{"compound": "CoSi2", "space_group": "I4/mmm", "method": "WC", "remark": "doubtful: it includes the strain energy of another functional's geometry", "energy per atom referenced to the Cmce structure [meV atom⁻¹]": 345.9}